{"compound": "1T-germanium(IV) sulfide", "system": "scheme: MBD-FI, parts: layers", "method": "HSE06+TS", "HSE06+TS exfoliation energy [meV/Å^2]": 17.9}